{"formula": "BaIr2Ga2", "sg": "I4/mmm", "xc": "r2SCAN meta-GGA", "density of states at the Fermi level [per eV per atom]": 0.22}
{"formula": "Rb3AlO3", "sg": "C2/m", "xc": "r2SCAN shifted to the HSE06 gap", "absorption threshold for vertical transitions at α = 1 μm⁻¹ [eV]": 4.93, "calculated offset of the absorption onset above the band gap [eV]": 0.65, "absorption threshold for vertical transitions at α = 10 μm⁻¹ [eV]": 5.62, "absorption coefficient at 589 nm from direct transitions [per μm]": 0.00, "η_max of an ideal 0.5 μm thick solar cell (direct transitions only) [%]": 0.0}
{"formula": "ZrIBr2", "sg": "Ama2", "xc": "r2SCAN+rVV10", "I quadrupolar coupling magnitude [MHz]": 267, "highest ν_NQR(I) [MHz]": 71.0}
{"formula": "Sr3Ag4Sn4", "sg": "Immm", "xc": "r2SCAN meta-GGA", "bare intraband plasma frequency ħω_p [eV]": 3.99, "unscreened plasma energy (minimum over polarisation directions) [eV]": 3.52, "lowest plasmon energy ħω_pl [eV]": 11.03, "plasmonic quality factor −ε1/ε2 at 633 nm": 0.04, "solar absorptivity of the opaque material [%]": 47, "luminous transmittance T_lum for a 10 nm thin film [%]": 40}